Relaxed structures from a DFT study of an extra Ar atom in amorphous Ti35Al15N50

They can include metastable forms, forms that only their symmetry keeps from distorting, and reference structures, such as a clean host or a free molecule. Many lattices were held, and may come from another functional. Learned potentials proposed many of the starting structures, and made any amorphous part.

A cell of the glass after its guest was taken out (18 Al, 60 N and 42 Ti atoms), relaxed in r2SCAN:
120
Lattice="10.9604 0.0214 -0.0928 0.0251 11.1713 -0.1283 -0.0965 -0.1298 11.0848" pbc="T T T"
Al 9.165 9.347 0.103
Ti 7.668 6.985 0.184
Ti 4.23 11.025 0.231
N 3.244 3.555 0.266
N 6.053 3.985 0.539
N 5.764 9.763 0.585
Ti 6.948 0.357 0.697
Ti 2.002 1.882 0.688
N 10.947 1.224 0.76
N 0.022 9.122 0.811
Al 10.813 5.221 0.881
Ti 4.758 7.873 1.009
N 9.15 6.118 1.159
N 2.589 0.084 1.369
N 8.027 2.061 1.446
Ti 1.988 9.453 1.371
N 8.591 10.574 1.438
N 5.199 1.216 1.525
N 3.992 5.943 1.501
N 0.852 6.69 1.601
Al 9.834 2.289 1.825
Ti 7.151 9.146 1.806
Ti 10.556 10.904 1.817
N 6.405 7.355 2.13
Ti 6.342 2.839 2.242
N 10.446 3.959 2.205
Ti 3.214 4.085 2.176
Ti 10.082 7.631 2.177
Ti 2.494 6.758 2.504
N 3.523 8.582 2.48
N 1.961 2.512 2.613
Ti 5.732 5.601 2.686
Al 9.039 5.122 2.75
Al 2.284 0.752 3.134
N 7.367 4.452 3.074
Ti 8.027 0.664 3.205
Al 5.287 0.419 3.255
N 4.7 3.79 3.295
N 1.117 10.419 3.263
N 9.898 1.174 3.357
N 6.293 10.022 3.419
Al 0.866 3.663 3.561
N 2.063 5.157 3.671
N 9.293 8.867 3.699
N 10.108 6.291 3.811
Ti 5.115 8.315 3.852
N 6.481 1.746 4.054
Ti 2.37 9.043 4.083
N 3.761 0.811 4.252
N 4.951 6.328 4.372
Al 7.719 9.458 4.525
Al 10.764 9.831 4.484
Ti 4.63 2.684 4.823
Ti 0.915 6.557 4.828
Ti 7.421 3.66 4.876
Al 3.455 5.371 4.928
Al 10.133 1.589 5.144
N 0.385 3.057 5.266
Ti 9.055 7.163 5.304
N 0.938 8.47 5.268
N 8.159 11.056 5.256
N 3.882 9.258 5.405
N 8.153 5.428 5.526
N 6.878 8.125 5.491
Ti 6.408 6.254 5.753
Al 3.742 -0.014 5.907
N 8.716 2.559 5.942
N 10.724 -0.018 5.97
Ti 6.872 1.234 6.01
N 3.374 3.797 6.032
Ti 9.834 4.472 6.056
N 6.007 3.203 6.16
N 2.65 6.455 6.248
N 10.741 6.226 6.396
Ti 1.786 2.791 6.559
N 5.407 0.089 6.679
Al 3.063 8.175 6.677
N 9.31 8.644 6.739
Ti 5.788 9.26 6.823
Ti 9.095 10.577 6.845
N 2.428 0.883 6.976
Ti 0.171 7.997 7.122
Al 1.061 10.876 7.251
Al 2.791 5.084 7.406
N 6.092 5.781 7.544
N 1.823 9.176 7.779
Ti 5.4 3.696 7.931
N 1.27 4.139 7.859
N 9.271 4.536 7.942
Ti 8.379 2.8 7.978
N 4.472 8.209 8.036
N 7.072 9.836 8.195
Ti 10.792 5.566 8.431
Ti 5.54 0.517 8.631
Al 7.695 5.491 8.56
Al 4.922 6.555 8.698
Ti 8.795 8.468 8.713
N 4.33 2.222 8.832
Ti 2.851 1.01 8.986
N 7.005 3.764 8.999
N 3.774 5.079 8.975
N 10.766 7.548 8.98
Al 3.189 9.065 9.098
N 4.121 10.612 9.349
Ti 8.059 0.136 9.364
N 9.098 1.943 9.528
Ti 0.536 9.413 9.507
N 9.649 10.193 9.547
N 1.356 2.038 9.809
Ti 1.974 3.914 9.778
Ti 6.03 8.969 9.808
Ti 10.714 0.963 9.904
N 6.496 1.307 10.147
N 0.586 5.113 10.392
N 5.573 6.911 10.402
N 2.255 8.463 10.56
Ti 7.506 2.788 10.732
Ti 0.731 7.239 10.804
Ti 4.783 2.259 10.879
Ti 4.55 5.016 10.96

A cell of the glass after its guest was taken out (18 Al, 60 N and 42 Ti atoms), relaxed in r2SCAN:
120
Lattice="10.9604 0.0214 -0.0928 0.0251 11.1713 -0.1283 -0.0965 -0.1298 11.0848" pbc="T T T"
Al 9.051 9.385 0.07
Ti 7.667 6.983 0.225
N 3.245 3.548 0.258
Al 10.089 4.7 0.348
Ti 4.193 11.019 0.298
N 10.863 1.24 0.631
N 6.045 4.007 0.567
N 10.875 9.223 0.611
Ti 6.945 0.367 0.683
Ti 1.943 1.859 0.677
N 5.757 9.777 0.678
Ti 4.809 7.865 1.086
N 9.258 6.241 1.166
N 2.494 0.05 1.313
Ti 1.893 9.267 1.356
N 7.955 2.038 1.499
N 4.015 5.949 1.525
N 8.572 10.602 1.47
N 5.179 1.226 1.55
Al 9.782 2.321 1.72
Ti 10.588 10.944 1.727
N 1.058 7.321 1.848
Ti 7.172 9.17 1.894
N 10.41 3.967 2.149
Ti 3.209 4.093 2.17
N 6.462 7.356 2.177
Ti 10.083 7.682 2.244
Ti 6.293 2.841 2.292
N 3.582 8.65 2.542
N 1.939 2.498 2.578
Ti 2.656 6.823 2.623
Al 9.105 5.161 2.742
Ti 5.755 5.612 2.718
Al 2.269 0.724 3.095
N 7.397 4.478 3.05
Ti 8.069 0.715 3.184
N 1.087 10.383 3.221
Al 5.281 0.407 3.274
N 9.926 1.197 3.289
N 4.677 3.813 3.347
Al 0.834 3.694 3.485
N 6.337 10.058 3.509
N 2.068 5.164 3.654
N 9.269 8.883 3.742
N 10.127 6.312 3.832
Ti 5.16 8.346 3.927
N 6.465 1.75 4.061
Ti 2.446 9.132 4.134
N 3.735 0.777 4.252
N 4.955 6.344 4.406
Al 10.783 9.835 4.473
Al 7.759 9.528 4.646
Ti 0.945 6.568 4.844
Ti 4.636 2.679 4.86
Ti 7.395 3.711 4.86
Al 3.467 5.33 4.931
Al 10.18 1.618 5.073
N 0.415 3.09 5.232
Ti 9.052 7.217 5.317
N 0.971 8.476 5.252
N 8.246 -0.047 5.468
N 8.136 5.484 5.51
N 3.916 9.265 5.49
N 6.897 8.168 5.572
N 8.733 2.624 5.789
Ti 6.405 6.291 5.813
Al 3.758 0.004 5.941
N 10.848 0.029 5.905
Ti 6.858 1.179 5.95
Ti 9.837 4.522 5.98
N 3.381 3.778 6.062
N 6.039 3.173 6.213
N 2.663 6.431 6.251
N 10.763 6.24 6.394
Ti 1.772 2.802 6.568
N 5.422 0.093 6.723
Al 3.055 8.146 6.708
N 9.376 8.769 6.737
Ti 5.724 9.242 6.865
Ti 9.324 10.763 6.95
N 2.462 0.891 7.016
Ti 0.177 8 7.149
Al 1.121 10.843 7.252
Al 2.807 5.077 7.425
N 6.127 5.755 7.603
Ti 8.364 2.757 7.779
N 1.819 9.141 7.801
N 1.277 4.159 7.876
N 9.285 4.48 7.862
Ti 5.421 3.695 7.974
N 4.445 8.174 8.078
N 7.002 9.8 8.293
Ti 10.757 5.561 8.422
N 9.343 1.305 8.466
Al 7.747 5.416 8.608
Ti 8.75 8.449 8.647
Ti 5.529 0.463 8.706
Al 4.947 6.544 8.735
N 4.371 2.201 8.867
Ti 2.877 1.007 9.009
N 7.045 3.68 8.981
N 3.781 5.074 9
N 10.73 7.522 8.997
Al 3.149 9.014 9.152
Ti 7.978 0.053 9.361
N 4.096 10.564 9.419
N 9.604 10.092 9.461
Ti 0.495 9.335 9.574
Ti 10.76 0.899 9.725
N 1.363 2.042 9.78
Ti 1.939 3.939 9.799
Ti 5.999 8.963 9.912
N 6.607 1.37 10.138
N 0.535 5.099 10.468
N 5.568 6.908 10.451
N 2.158 8.389 10.574
Ti 7.478 2.988 10.847
Ti 4.796 2.249 10.889
Ti 0.555 7.116 10.934
Ti 4.541 5.033 10.976
